Simulation summary

- molybdenum trioxide [Pc, No. 7]: r2SCAN and r2SCAN+rVV10 (remark: signs depend on the cell's orientation) lattice-mediated part of the Pockels coefficient r<sub>62</sub> 8.84 pm/V, lattice-mediated part of the Pockels coefficient r<sub>53</sub> 4.17 pm/V, lattice-mediated part of the Pockels coefficient r<sub>42</sub> 5.14 pm/V, lattice-mediated part of the Pockels coefficient r<sub>11</sub> 3.31 pm/V, lattice-mediated part of the Pockels coefficient r<sub>13</sub> -2.36 pm/V, lattice-mediated part of the Pockels coefficient r<sub>33</sub> 1.46 pm/V
- orthorhombic beryllium silicon nitride: DFT (r2SCAN) (remark: signs depend on the cell's orientation) lattice-mediated part of the Pockels coefficient r<sub>33</sub> 1.08 pm/V, lattice-mediated part of the Pockels coefficient r<sub>13</sub> -0.57 pm/V, lattice-mediated part of the Pockels coefficient r<sub>23</sub> -0.54 pm/V, lattice-mediated part of the Pockels coefficient r<sub>51</sub> -0.37 pm/V, lattice-mediated part of the Pockels coefficient r<sub>42</sub> -0.35 pm/V
- zinc sulfide [P3m1, No. 156]: DFT (r2SCAN) (remark: signs depend on the cell's orientation) lattice-mediated part of the Pockels coefficient r<sub>33</sub> 0.51 pm/V, lattice-mediated part of the Pockels coefficient r<sub>13</sub> -0.27 pm/V, lattice-mediated part of the Pockels coefficient r<sub>51</sub> -0.27 pm/V, lattice-mediated part of the Pockels coefficient r<sub>22</sub> 0.00 pm/V
- AgGaSeS [I212121]: DFT (r2SCAN) (remark: signs depend on the cell's orientation) lattice-mediated part of the Pockels coefficient r<sub>41</sub> 1.49 pm/V, lattice-mediated part of the Pockels coefficient r<sub>63</sub> 1.11 pm/V, lattice-mediated part of the Pockels coefficient r<sub>52</sub> 0.44 pm/V
- magnesium hafnate [R3c, No. 161]: DFT (r2SCAN) (remark: signs depend on the cell's orientation) lattice-mediated part of the Pockels coefficient r<sub>33</sub> 5.41 pm/V, lattice-mediated part of the Pockels coefficient r<sub>22</sub> -1.12 pm/V, lattice-mediated part of the Pockels coefficient r<sub>51</sub> 0.92 pm/V, lattice-mediated part of the Pockels coefficient r<sub>13</sub> -0.54 pm/V
- SSe<sub>4</sub>Zn<sub>5</sub> [R3m, No. 160]: DFT (r2SCAN) (remark: signs depend on the cell's orientation) lattice-mediated part of the Pockels coefficient r<sub>33</sub> 0.26 pm/V, lattice-mediated part of the Pockels coefficient r<sub>22</sub> -0.24 pm/V, lattice-mediated part of the Pockels coefficient r<sub>51</sub> -0.17 pm/V, lattice-mediated part of the Pockels coefficient r<sub>13</sub> -0.16 pm/V
- BeSe<sub>4</sub>Zn<sub>3</sub> [I-42m, No. 121]: DFT (r2SCAN) (remark: signs depend on the cell's orientation) lattice-mediated part of the Pockels coefficient r<sub>63</sub> 0.10 pm/V, lattice-mediated part of the Pockels coefficient r<sub>41</sub> 0.07 pm/V
- Al<sub>2</sub>F<sub>2</sub>O<sub>8</sub>P<sub>2</sub>Sr [P2<sub>1</sub>2<sub>1</sub>2<sub>1</sub>, No. 19]: DFT (r2SCAN) (remark: signs depend on the cell's orientation) lattice-mediated part of the Pockels coefficient r<sub>63</sub> 0.36 pm/V, lattice-mediated part of the Pockels coefficient r<sub>41</sub> -0.37 pm/V, lattice-mediated part of the Pockels coefficient r<sub>52</sub> 0.13 pm/V
- Ag<sub>2</sub>Al<sub>2</sub>Se<sub>3</sub>Te [C2, No. 5]: r2SCAN and r2SCAN+rVV10 (remark: signs depend on the cell's orientation) lattice-mediated part of the Pockels coefficient r<sub>32</sub> 0.90 pm/V, lattice-mediated part of the Pockels coefficient r<sub>43</sub> 0.73 pm/V, lattice-mediated part of the Pockels coefficient r<sub>52</sub> 0.54 pm/V, lattice-mediated part of the Pockels coefficient r<sub>63</sub> 0.44 pm/V, lattice-mediated part of the Pockels coefficient r<sub>12</sub> -0.77 pm/V, lattice-mediated part of the Pockels coefficient r<sub>41</sub> 0.36 pm/V
- Ba<sub>2</sub>F<sub>6</sub>OTi [Cc, No. 9]: DFT (r2SCAN) (remark: signs depend on the cell's orientation) lattice-mediated part of the Pockels coefficient r<sub>33</sub> 12.0 pm/V, lattice-mediated part of the Pockels coefficient r<sub>11</sub> -7.88 pm/V, lattice-mediated part of the Pockels coefficient r<sub>31</sub> -7.69 pm/V, lattice-mediated part of the Pockels coefficient r<sub>51</sub> 6.93 pm/V, lattice-mediated part of the Pockels coefficient r<sub>53</sub> -5.72 pm/V, lattice-mediated part of the Pockels coefficient r<sub>13</sub> 4.43 pm/V
- β-cadmium diphosphide: DFT (r2SCAN) (remark: signs depend on the cell's orientation) lattice-mediated part of the Pockels coefficient r<sub>41</sub> 0.09 pm/V
- tetragonal copper(I) sulfide: DFT (r2SCAN) (remark: signs depend on the cell's orientation) lattice-mediated part of the Pockels coefficient r<sub>41</sub> 0.34 pm/V
- MoS<sub>2</sub>Se<sub>6</sub>W<sub>3</sub> [P3m1, No. 156]: r2SCAN and r2SCAN+rVV10 (remark: signs depend on the cell's orientation) lattice-mediated part of the Pockels coefficient r<sub>22</sub> -0.02 pm/V, lattice-mediated part of the Pockels coefficient r<sub>33</sub> 0.00 pm/V, lattice-mediated part of the Pockels coefficient r<sub>51</sub> 0.00 pm/V, lattice-mediated part of the Pockels coefficient r<sub>13</sub> 0.00 pm/V
- HgMg<sub>2</sub>S<sub>3</sub> [Fdd2, No. 43]: DFT (r2SCAN) (remark: signs depend on the cell's orientation) lattice-mediated part of the Pockels coefficient r<sub>13</sub> -3.44 pm/V, lattice-mediated part of the Pockels coefficient r<sub>23</sub> 2.71 pm/V, lattice-mediated part of the Pockels coefficient r<sub>51</sub> -1.84 pm/V, lattice-mediated part of the Pockels coefficient r<sub>42</sub> 1.74 pm/V, lattice-mediated part of the Pockels coefficient r<sub>33</sub> -0.04 pm/V
- AlGaSeTe<sub>3</sub>Zn [P1, No. 1]: r2SCAN and r2SCAN+rVV10 (remark: signs depend on the cell's orientation) lattice-mediated part of the Pockels coefficient r<sub>63</sub> 0.26 pm/V, lattice-mediated part of the Pockels coefficient r<sub>41</sub> 0.17 pm/V, lattice-mediated part of the Pockels coefficient r<sub>52</sub> 0.16 pm/V, lattice-mediated part of the Pockels coefficient r<sub>23</sub> 0.31 pm/V, lattice-mediated part of the Pockels coefficient r<sub>42</sub> -0.13 pm/V, lattice-mediated part of the Pockels coefficient r<sub>43</sub> 0.21 pm/V
- ε-gallium selenide: r2SCAN and r2SCAN+rVV10 (remark: signs depend on the cell's orientation) lattice-mediated part of the Pockels coefficient r<sub>22</sub> -0.04 pm/V
- CdMg<sub>2</sub>Se<sub>2</sub>Te [Cmc2<sub>1</sub>, No. 36]: r2SCAN and r2SCAN+rVV10 (remark: signs depend on the cell's orientation) lattice-mediated part of the Pockels coefficient r<sub>33</sub> 0.22 pm/V, lattice-mediated part of the Pockels coefficient r<sub>42</sub> 0.20 pm/V, lattice-mediated part of the Pockels coefficient r<sub>23</sub> 0.09 pm/V, lattice-mediated part of the Pockels coefficient r<sub>51</sub> 0.01 pm/V, lattice-mediated part of the Pockels coefficient r<sub>13</sub> -0.02 pm/V
- CdZnSeS [P3m1]: DFT (r2SCAN) (remark: signs depend on the cell's orientation) lattice-mediated part of the Pockels coefficient r<sub>33</sub> -0.36 pm/V, lattice-mediated part of the Pockels coefficient r<sub>51</sub> 0.54 pm/V, lattice-mediated part of the Pockels coefficient r<sub>22</sub> 0.01 pm/V, lattice-mediated part of the Pockels coefficient r<sub>13</sub> 0.29 pm/V
- AsBiCa<sub>2</sub>O<sub>6</sub> [Cmc2<sub>1</sub>, No. 36]: DFT (r2SCAN) (remark: signs depend on the cell's orientation) lattice-mediated part of the Pockels coefficient r<sub>13</sub> 0.95 pm/V, lattice-mediated part of the Pockels coefficient r<sub>23</sub> 0.56 pm/V, lattice-mediated part of the Pockels coefficient r<sub>51</sub> 0.31 pm/V, lattice-mediated part of the Pockels coefficient r<sub>33</sub> -0.29 pm/V, lattice-mediated part of the Pockels coefficient r<sub>42</sub> 0.41 pm/V
- Ca2BeSi2O7 [P-421m]: DFT (r2SCAN) (remark: signs depend on the cell's orientation) lattice-mediated part of the Pockels coefficient r<sub>41</sub> 0.01 pm/V, lattice-mediated part of the Pockels coefficient r<sub>63</sub> -0.04 pm/V
- Ca<sub>4</sub>F<sub>14</sub>Zn<sub>3</sub> [P-62m, No. 189]: DFT (r2SCAN) (remark: signs depend on the cell's orientation) lattice-mediated part of the Pockels coefficient r<sub>11</sub> -1.42 pm/V
- Li2CaHfF8 [I-4]: DFT (r2SCAN) (remark: signs depend on the cell's orientation) lattice-mediated part of the Pockels coefficient r<sub>51</sub> 0.65 pm/V, lattice-mediated part of the Pockels coefficient r<sub>13</sub> 0.18 pm/V, lattice-mediated part of the Pockels coefficient r<sub>63</sub> 0.19 pm/V, lattice-mediated part of the Pockels coefficient r<sub>41</sub> -0.21 pm/V
- B<sub>2</sub>BaSe<sub>6</sub>Si [P1, No. 1]: DFT (r2SCAN) (remark: signs depend on the cell's orientation) lattice-mediated part of the Pockels coefficient r<sub>22</sub> 0.15 pm/V, lattice-mediated part of the Pockels coefficient r<sub>11</sub> 0.32 pm/V, lattice-mediated part of the Pockels coefficient r<sub>33</sub> 0.81 pm/V, lattice-mediated part of the Pockels coefficient r<sub>13</sub> 0.61 pm/V, lattice-mediated part of the Pockels coefficient r<sub>53</sub> 0.12 pm/V, lattice-mediated part of the Pockels coefficient r<sub>31</sub> 0.24 pm/V
- AsInS<sub>4</sub> [I-4, No. 82]: r2SCAN and r2SCAN+rVV10 (remark: signs depend on the cell's orientation) lattice-mediated part of the Pockels coefficient r<sub>41</sub> 2.59 pm/V, lattice-mediated part of the Pockels coefficient r<sub>63</sub> 1.09 pm/V, lattice-mediated part of the Pockels coefficient r<sub>51</sub> 1.47 pm/V, lattice-mediated part of the Pockels coefficient r<sub>13</sub> 0.64 pm/V
- Cu<sub>2</sub>S<sub>3</sub>Te [Cc, No. 9]: DFT (r2SCAN) (remark: signs depend on the cell's orientation) lattice-mediated part of the Pockels coefficient r<sub>33</sub> 6.17 pm/V, lattice-mediated part of the Pockels coefficient r<sub>11</sub> 0.77 pm/V, lattice-mediated part of the Pockels coefficient r<sub>62</sub> 1.78 pm/V, lattice-mediated part of the Pockels coefficient r<sub>42</sub> 1.69 pm/V, lattice-mediated part of the Pockels coefficient r<sub>31</sub> -1.24 pm/V, lattice-mediated part of the Pockels coefficient r<sub>21</sub> 0.39 pm/V
- Au<sub>2</sub>O<sub>10</sub>Se<sub>3</sub> [Cmc2<sub>1</sub>, No. 36]: r2SCAN and r2SCAN+rVV10 (remark: signs depend on the cell's orientation) lattice-mediated part of the Pockels coefficient r<sub>33</sub> 1.42 pm/V, lattice-mediated part of the Pockels coefficient r<sub>13</sub> -0.32 pm/V, lattice-mediated part of the Pockels coefficient r<sub>23</sub> 0.93 pm/V, lattice-mediated part of the Pockels coefficient r<sub>42</sub> 0.72 pm/V, lattice-mediated part of the Pockels coefficient r<sub>51</sub> 0.78 pm/V
- Ta3AsP6O24 [R3]: DFT (r2SCAN) (remark: signs depend on the cell's orientation) lattice-mediated part of the Pockels coefficient r<sub>33</sub> -6.26 pm/V, lattice-mediated part of the Pockels coefficient r<sub>13</sub> -4.16 pm/V, lattice-mediated part of the Pockels coefficient r<sub>51</sub> -3.70 pm/V, lattice-mediated part of the Pockels coefficient r<sub>11</sub> -2.64 pm/V, lattice-mediated part of the Pockels coefficient r<sub>41</sub> 2.08 pm/V, lattice-mediated part of the Pockels coefficient r<sub>22</sub> -1.30 pm/V
- K2Hg3Ge2S8 [C2]: r2SCAN and r2SCAN+rVV10 (remark: signs depend on the cell's orientation) lattice-mediated part of the Pockels coefficient r<sub>61</sub> 5.75 pm/V, lattice-mediated part of the Pockels coefficient r<sub>12</sub> 3.27 pm/V, lattice-mediated part of the Pockels coefficient r<sub>43</sub> -1.64 pm/V, lattice-mediated part of the Pockels coefficient r<sub>63</sub> 0.98 pm/V, lattice-mediated part of the Pockels coefficient r<sub>41</sub> 0.74 pm/V, lattice-mediated part of the Pockels coefficient r<sub>52</sub> 0.65 pm/V
- CuSSeY [P3m1, No. 156]: DFT (r2SCAN) (remark: signs depend on the cell's orientation) lattice-mediated part of the Pockels coefficient r<sub>33</sub> -0.10 pm/V, lattice-mediated part of the Pockels coefficient r<sub>22</sub> -1.21 pm/V, lattice-mediated part of the Pockels coefficient r<sub>51</sub> 0.68 pm/V, lattice-mediated part of the Pockels coefficient r<sub>13</sub> 1.07 pm/V
- CaCrMg<sub>2</sub>N<sub>4</sub> [Pmn2<sub>1</sub>, No. 31]: DFT (r2SCAN) (remark: signs depend on the cell's orientation) lattice-mediated part of the Pockels coefficient r<sub>33</sub> 0.16 pm/V, lattice-mediated part of the Pockels coefficient r<sub>13</sub> -0.03 pm/V, lattice-mediated part of the Pockels coefficient r<sub>51</sub> 0.34 pm/V, lattice-mediated part of the Pockels coefficient r<sub>23</sub> 0.22 pm/V, lattice-mediated part of the Pockels coefficient r<sub>42</sub> 0.35 pm/V
- CuInSe<sub>4</sub>Si [I-4, No. 82]: r2SCAN and r2SCAN+rVV10 (remark: signs depend on the cell's orientation) lattice-mediated part of the Pockels coefficient r<sub>51</sub> 0.14 pm/V, lattice-mediated part of the Pockels coefficient r<sub>41</sub> -1.44 pm/V, lattice-mediated part of the Pockels coefficient r<sub>13</sub> 0.29 pm/V, lattice-mediated part of the Pockels coefficient r<sub>63</sub> -1.16 pm/V